Computed values

formula & symmetry & method & remark & formation energy [eV per atom] \\
\hline
TiTaNi2Al3Si & Pmm2, no. 25 & MACE-MPA-0 (machine-learned potential) & - & -0.39 \\
LaNiCuSi2 & P4/nmm, no. 129 & HSE06 & doubtful: it includes the strain energy of another functional's geometry & -0.72 \\
SnGeSe2 & P21/m, no. 11 & HSE06 & doubtful: it includes the strain energy of another functional's geometry & -0.31 \\
BaY4In5 & P4/mmm, no. 123 & PET-OMAD-S (machine-learned potential) & - & -0.52 \\